Simulation summary

InIrF6 (C2/m); r2SCAN shifted to the HSE06 gap with spin–orbit coupling; refractive index at 589 nm (along b) 1.61; refractive index at 589 nm (at 37° from a) 1.68; refractive index at 589 nm (at 49° from c) 1.78
Ag3(PF6)Cl2 (C2/m, #12); HSE; computed least direct gap 3.69 eV; computed band gap with spin-orbit coupling 3.60 eV